r2SCAN+rVV10 gives a single adsorbed Mo atom on Mo(110) surface-alloyed with In to 25% of the top layer (remark: the added element's arrangement is assumed) a distance to the nearest Mo atom (at its lowest site) of 2.42 Å, a height above the clean surface's outermost atom (at its lowest site) of 1.17 Å, a Bader charge (at its lowest site) of -0.09 e and a magnitude of its Hirshfeld spin moment (at its lowest site) of 0.00 μB.